compound & space group & case & theory & theoretical bandgap [eV] \\
\hline
MgCoAs & Pnma & - & DFT (PBEsol) & 0.00 \\
Sc3Ta2NbC6 & - & (010)-cut slab, ~14 Å thick ({11-20} of the parent hexagonal lattice), outermost Sc replaced by Zr & HSE06 hybrid DFT & 0.00 \\